{"formula": "anatase TiO2 co-doped with 1 Sc on Ti and 1 Cl on O sites per 8 formula units", "case": "most stable configuration found, fully relaxed cell, P1 symmetry", "xc": "r2SCAN+rVV10", "remark": "not checked against measurements; functionals give different space groups", "average length of the bonds to titanium [angstrom]": 1.942, "minimum Ti bond distance d_min [angstrom]": 1.824, "effective coordination number of Ti": 5.5, "maximum atomic displacement of Ti relative to its ideal position [angstrom]": 0.22, "average length of the bonds to scandium [angstrom]": 2.089, "minimum Sc bond distance d_min [angstrom]": 2.007}
{"formula": "the sublimation 1/2 Hf2(C6H18N4Si)2(NMe2)4(s) → HfC10H30N6Si(g) (C6H18N4Si has SMILES CN(C)[Si]([N-2])(N(C)C)N(C)C)", "case": "molecular crystal, space group P21/c, 2 formula units per primitive cell", "xc": "rev-vdW-DF2", "remark": "this method missed its lab check on differences between like compounds", "zero-point energy change on sublimation [kJ/mol]": -5.4}
{"formula": "the aqueous cleavage of the Ge-Si bond of Ge(OH)3-SiH3 (a cluster model of SiGe) by OH⁻", "case": "3 further explicit waters, etchant at 1 mol/L, associative path", "xc": "DLPNO-CCSD(T)/CBS//B3LYP-D4 plus ωB97M-V/SMD solvation", "remark": "this method missed its lab check; ωB97M-V's barriers for Ge and SiGe are far above those from measured etch rates", "ΔG‡(25 °C, largest rise from reactants or any earlier minimum) [kJ/mol]": 86.6, "common logarithm of the transition-state theory (TST) rate per bond per second in 1 molar etchant at 25 °C": -2.4}
{"formula": "elemental silicon", "case": "interstitial carbon next to interstitial oxygen (C(i)–O(i)), charge +1, spin 1/2, about Cs symmetry, nucleus: Si with 4 Si at 2.33 to 2.36 Å, 5.15 Å from the atom with the most spin, mean of 2 alike", "xc": "PBEsol on HSE06 geometries", "remark": "sensitive to the k-mesh", "Voronoi spin population of the atom [electrons]": 0.013}
{"formula": "gas-phase reaction CrO2H2 → CrO2H + H", "xc": "r2SCAN-D4//PBE0-D3(BJ)", "remark": "not checked against measurements", "BDE at 298 K [kJ/mol]": 231.6}
{"formula": "bare W(110)", "case": "reaction Mo(PhEt)2 → C16H19Mo* + H* (by C-H scission; Mo(PhEt)2 = bis(ethylbenzene)molybdenum) at a full inhibitor layer of 3-hexyne (bound by hexyne → C6H9* + ½ H2; 3.4 per nm²), less one molecule per cell,, 1.48 nm² cell, gas at 10 Pa", "xc": "transition-state theory on rev-vdW-DF2//r2SCAN+rVV10", "remark": "not checked against measurements; a structure isn't fully relaxed; assumes that the H is carried off; with estimated vibrations", "base-10 logarithm of the per-site net rate in s⁻¹ at 150 °C, assuming no competing reactions": 1.1, "base-10 logarithm of the per-site net rate in s⁻¹ at 250 °C, assuming no competing reactions": 0.3, "base-10 logarithm of the per-site net rate in s⁻¹ at 350 °C, assuming no competing reactions": -0.2}
{"formula": "dissociation of adsorbed RhF into adsorbed Rh and F on Rh(111) with 23.8 preadsorbed B atoms per nm²", "case": "A = 1.01 nm²", "xc": "r2SCAN+rVV10//rev-vdW-DF2", "remark": "this method puts whole depositions too far uphill; the surface itself rearranges; a bond is so stretched that an adsorbate may be little more than its pieces; the layer rearranges into a lower form than its reference; an adsorbed state may be short-lived; the layer has a lower arrangement that the search missed; the slab's lower magnetic state isn't used", "ΔE_rxn (species adsorbed separately) [eV]": -1.61}
{"formula": "amorphous SiO2 with 4.1 OH/nm²", "case": "MoCl5 adsorbed on a full inhibitor layer of benzotriazole (bound by benzotriazole + OH* → C6H4N3* + H2O; 2.1 per nm²), lateral cell area 1.45 nm², under 10 Pa of gas", "xc": "transition-state theory on HSE06-D3(BJ)//r2SCAN+rVV10", "remark": "not checked against measurements; one patch of a glass that a learned potential made; the slab has a lower form; with estimated vibrations", "log10 θeq of the intact molecule at 400 °C, neglecting reactions": -5.8}
{"formula": "H interstitial in amorphous In-Ga-Zn-O (In:Ga:Zn = 3:1:2)", "case": "site mean", "xc": "DD-PBE0", "remark": "a learned potential made the glass; not checked against measurements; some of its traps are shallow in r2SCAN, and may ionise in a larger cell", "total energy of the O–H configuration with two electrons trapped nearby minus that of the hydride, both at charge -1 [eV]": -0.22}
{"formula": "In-Ga-O in the amorphous phase (In:Ga at. ratio 1:2)", "case": "O atom (neighbours In at 2.08 Å (which has 5 O), In at 2.13 Å (4 O), In at 2.23 Å (6 O); 3.17 Å from the defect) at an O vacancy (charge +1; the missing O was bonded to 1 In and 2 Ga; nearest metals Ga at 1.7 Å, In at 2.1 Å, Ga at 2.5 Å, In at 3.1 Å and Ga at 3.6 Å)", "xc": "r2SCAN", "remark": "not checked against measurements; a learned potential made the glass; this form is never the stable one in HSE06", "one-third of the trace of the ¹⁷O hyperfine tensor [MHz]": -21.6, "smallest-magnitude principal value of the ¹⁷O hyperfine tensor [MHz]": -12.4, "principal ¹⁷O hyperfine coupling constant of intermediate magnitude [MHz]": -12.6, "¹⁷O hyperfine principal value (largest in magnitude) [MHz]": -39.8}
{"formula": "wurtzite AlN", "sg": "P63mc", "case": "Ge on Al's site, net spin 1 μB at charge 0 and 0 μB at charge -1", "xc": "r2SCAN", "remark": "one charge is never the lowest (negative U); one vibration describes it poorly; such values missed their lab check", "dimensionless Huang–Rhys coupling constant S for the defect relaxing in charge state 0 from its charge -1 geometry": 33, "effective phonon energy ħΩ in charge state 0, along the 0/-1 configuration coordinate [meV]": 37, "dimensionless Huang–Rhys coupling constant S for the defect relaxing in charge state -1 from its charge 0 geometry": 28, "effective phonon energy ħΩ in charge state -1, along the 0/-1 configuration coordinate [meV]": 53, "full width at half maximum of the emission band at 0 K for hole capture at charge -1 [eV]": 0.50}
{"formula": "shorted metal-ferroelectric-metal structure of Pca2_1 ZrO2(001) with Rh(111) as top and bottom electrodes", "case": "8 cation planes thick, fcc Rh strained to fit the film, abrupt single-domain model, polarization counted from cubic fluorite, planes counted from the interface that the polarization points away from", "xc": "r2SCAN+rVV10", "remark": "not checked against measurements", "local cation–anion polar displacement normal to the interface at cation plane 2 [angstrom]": 0.32, "local cation–anion polar displacement normal to the interface at cation plane 3 [angstrom]": 0.32, "local cation–anion polar displacement normal to the interface at cation plane 4 [angstrom]": 0.32, "local cation–anion polar displacement normal to the interface at cation plane 5 [angstrom]": 0.33, "local cation–anion polar displacement normal to the interface at cation plane 6 [angstrom]": 0.34, "local cation–anion polar displacement normal to the interface at cation plane 7 [angstrom]": 0.36}
{"formula": "K adatom on a free-standing 1T-HfS2 monolayer containing a single top-layer S vacancy", "case": "as adsorbed, incident from above", "xc": "r2SCAN+rVV10", "remark": "this method missed its lab check", "out-of-plane position relative to the sheet centre plane [angstrom]": 3.25}
{"formula": "hydroxylated m-ZrO2(-111) with 4.5 bridging OH/nm²", "case": "reaction O-H* + butanal → O-(butanal·H)*, supercell area of 1.33 nm²", "xc": "HSE06-D3(BJ)//r2SCAN+rVV10", "remark": "r2SCAN+rVV10 missed its lab check on barriers; includes a rearrangement of the surface", "ETS − EIS, with the adsorbed state as initial state (IS) [eV]": 0.56}
{"formula": "formation of cyclo[C(CHCH2)CHCHCHCH]* and H* from cyclo[C(CHCH3)CHCHCHCH]* on the Ru(10-11) facet", "xc": "rev-vdW-DF2", "stretched C-H bond length in the TS geometry (bond breaking) [angstrom]": 1.48, "imaginary frequency of the transition state (magnitude, rigid slab) [1/cm]": 881, "q_ads(TS), net Bader charge [e]": -0.61, "ZPE(TS) − ZPE(reactant state) [eV]": -0.13}
{"formula": "gaseous ZnEt2(NHMe2)⁻", "case": "doublet, in loosely held pieces, anion of: (dimethylamine)diethylzinc", "xc": "ωB97X-D3(BJ)", "remark": "the ion is at best metastable", "shortest Zn–C distance [angstrom]": 2.032, "Zn–N interatomic distance [angstrom]": 3.548}
{"formula": "gaseous MoI3⁺", "case": "triplet, cation of: molybdenum triiodide", "xc": "r2SCAN-D4//ωB97X-D3(BJ)", "remark": "the singlet is spin-contaminated, so the true gap may differ much", "singlet–triplet splitting ΔEST (singlet minus triplet, no ZPE) [eV]": 0.23}
{"formula": "initially clean monoclinic HfO2(-111) with 5.3 O per nm² each replaced by 2 Cl", "case": "reaction O(surface) + Cl2(g) → 2 Cl(surface) + 1/2 O2(g), cell area 1.31 nm²", "xc": "HSE06//r2SCAN+rVV10", "remark": "not checked against measurements; a rebuilt layer, which a real surface needn't reach", "mean reaction energy between zero coverage and this coverage [eV]": -0.20}
{"formula": "amorphous InGaZnO4 of low density (5.53 g/cm³)", "case": "O atom (bonded to 2 In and 1 Zn; to 2 In, 1 Ga and 1 Zn without the defect; 1.74 Å from the defect) at interstitial H (charge -1; as a hydroxyl; nearest metals In at 2.5 Å, Ga at 2.6 Å, In at 2.8 Å, In at 2.8 Å and Zn at 2.9 Å)", "xc": "HSE06 on r2SCAN geometries", "remark": "such values missed their lab check; a learned potential made the glass; it may ionize in a larger cell; metals trap two of the electrons, and in HSE06 such forms are almost never as stable as charge +1", "electric quadrupole coupling constant C_Q of the O-17 nucleus [MHz]": 3.50}
{"formula": "wurtzite-type AlN with zinc substituted on 4.17% and tantalum on 2.08% of the cation sites", "case": "cell relaxed to zero stress, single Al45Zn2TaN48 SQS, all units switched together via the layered hexagonal phase", "xc": "r2SCAN+rVV10", "remark": "not checked against measurements", "ferroelectric switching barrier [meV per formula unit]": 212.8, "energy of the switched state relative to the initial state, with the dopant sites unchanged [meV per formula unit]": 1.6, "half of the polarisation reversal 2P_s along the c-axis [μC/cm2]": 133.4}
{"formula": "pair of neutral S and Te atoms in vacuum", "case": "lowest electronic state found, relative to the separated-atom limit", "xc": "scalar-relativistic PBE0", "remark": "not checked against measurements", "interaction energy at a separation of 0.7 Å [eV]": 541.4, "interaction energy at a separation of 0.8 Å [eV]": 333.5, "interaction energy at a separation of 0.9 Å [eV]": 214.6, "interaction energy at a separation of 1 Å [eV]": 142.9, "interaction energy at a separation of 1.1 Å [eV]": 96.62, "interaction energy at a separation of 1.2 Å [eV]": 64.98}
{"formula": "O-covered NiSi2(111) surface with Si termination (atomic O adlayer)", "case": "A = 1.15 nm²", "xc": "optB88-vdW//rev-vdW-DF2", "remark": "not checked against measurements; the surface itself rearranges; at best metastable in rev-vdW-DF2; may be far too high, as forms that rebuild the surface were set aside", "average formation energy per adsorbate at a coverage of 11.3 nm⁻², relative to gas-phase O2 [eV]": -3.18, "average formation energy per adsorbate at a coverage of 13.0 nm⁻², relative to gas-phase O2 [eV]": -2.73}
{"formula": "pair of neutral Zn and Tl atoms in vacuum", "case": "lowest electronic state found, unrestricted calculation", "xc": "scalar-relativistic Hartree-Fock", "remark": "unlike r2SCAN's", "number of unpaired electrons (nα − nβ) at r = 1 Å": 3, "number of unpaired electrons (nα − nβ) at r = 1.5 Å": 3, "number of unpaired electrons (nα − nβ) at r = 1.6 Å": 3}
{"formula": "Mo (110), bare", "case": "bis(acetylacetonato)dioxomolybdenum adsorbed on a full inhibitor layer of acetic acid (bound by AcOH → C2H3O* + O* + ½ H2; 3.9 per nm²), lateral cell area 1.54 nm², under 10 Pa of gas", "xc": "transition-state theory on rev-vdW-DF2//r2SCAN+rVV10", "remark": "not checked against measurements; with estimated vibrations", "log10 θeq of the intact molecule at 250 °C, neglecting reactions": 0.0}
{"formula": "gas-phase dissociative ionization e⁻ + SeMe(vinyl) → SeMe⁺ + C2H3 + 2 e⁻", "xc": "CCSD(T)//ωB97X-D3(BJ)", "remark": "not checked against measurements", "thermodynamic threshold energy at 0 K [eV]": 11.98}
{"formula": "a-InGaZnO (In:Ga:Zn = 1:3:2)", "case": "O atom (neighbours Ga at 1.77 Å (which has 3 O), Ga at 1.86 Å (4 O); 2.76 Å from the defect) at an O vacancy (charge +1; the missing O was bonded to 2 Ga and 1 Zn; nearest metals Ga at 1.9 Å, Zn at 2.0 Å, Ga at 2.2 Å, Ga at 3.7 Å and Zn at 3.9 Å)", "xc": "r2SCAN", "remark": "not checked against measurements; a learned potential made the glass; this form is never the stable one in HSE06", "one-third of the trace of the ¹⁷O hyperfine tensor [MHz]": -32.8, "smallest-magnitude principal value of the ¹⁷O hyperfine tensor [MHz]": -22.7, "principal ¹⁷O hyperfine coupling constant of intermediate magnitude [MHz]": -23.5, "¹⁷O hyperfine principal value (largest in magnitude) [MHz]": -52.3}
{"formula": "germanium", "sg": "#227", "case": "Sn replacing Ge at a full screw dislocation, Burgers vector 1/2⟨110⟩, line along ⟨110⟩, core structure: glide set, reconstructed with a double period, one defect per 16.1 Å of line", "xc": "r2SCAN", "remark": "this method missed its lab check in Si", "binding energy to the dislocation (positive = attractive) at a Fermi level 0.05 eV above the VBM [eV]": 0.21, "binding energy to the dislocation (positive = attractive) at a Fermi level 0.15 eV above the VBM [eV]": 0.21}
{"formula": "H2* + I* → HI* + H* on an Al-terminated Al3Ta(110) slab", "xc": "harmonic transition-state theory on rev-vdW-DF2", "remark": "this method missed its lab check on barriers", "log10(kf/s⁻¹) at 200 °C, per site at unit coverages": -5.9, "log10(kf/s⁻¹) at 300 °C, per site at unit coverages": -3.1, "log10(kf/s⁻¹) at 400 °C, per site at unit coverages": -1.1, "common logarithm of the rate constant of the back reaction in s⁻¹ per site, at 300 °C and unit coverages": 12.7}
{"formula": "wurtzite GaN", "sg": "P63mc", "case": "Mn on Ga's site, neutral, 4 unpaired electrons, 1e20 defects/cm³, averaged over directions", "xc": "r2SCAN + T-matrix and Boltzmann transport", "remark": "this method missed its lab check; leaves out scattering by the defect's spin or reorientation", "κph at 300 K for a 20 nm phonon-boundary scattering length [W m-1 K-1]": 18.2, "κph at 300 K for a 100 nm phonon-boundary scattering length [W m-1 K-1]": 42.3, "κph at 300 K for a 1000 nm phonon-boundary scattering length [W m-1 K-1]": 78.3}
{"formula": "Pt(CH2) adsorbate on PtSi(011) with Si termination, indexed with axes b < a < c", "xc": "RPBE//rev-vdW-DF2", "remark": "the same calculation in rev-vdW-DF2 missed its lab check", "reaction energy of formation from solid platinum, gaseous CH4 and gaseous H2 [eV]": 1.36}
{"formula": "rupture of the Sn–N linkage of Sn(OH)3-NHSn(OH)3, a molecular model of the oxidised tin nitride surface, by the F⁻ anion in aqueous medium", "case": "microsolvated by 3 extra waters, 1 mol/L etchant, metal binds the entering ligand first", "xc": "LC-ωPBE-D3(BJ)/SMD//B3LYP-D4", "remark": "this method missed its lab check; the change with temperature is unreliable; the metal has fewer neighbors than in many solids, so may react far more easily than its film; the metal may hold too few waters; ωB97M-V's barriers on metals are below measured ones; forms with a further bridge, which can be much lower, were left out", "common logarithm of the transition-state theory (TST) rate per bond per second in 1 molar etchant at 80 °C": 1.8}
{"formula": "gaseous TiClBr3", "case": "name: tribromochlorotitanium", "xc": "binary-encounter-Bethe (BEB) theory on Hartree-Fock orbitals with an ωB97M-V threshold", "remark": "not checked against measurements; Hartree-Fock's electronic state may differ from DFT's", "Maxwellian electron-impact ionization rate coefficient at Te = 2 eV [m³/s]": 3.1e-16, "Maxwellian electron-impact ionization rate coefficient at Te = 3 eV [m³/s]": 3.1e-15, "Maxwellian electron-impact ionization rate coefficient at Te = 5 eV [m³/s]": 2.3e-14, "Maxwellian electron-impact ionization rate coefficient at Te = 10 eV [m³/s]": 1.2e-13}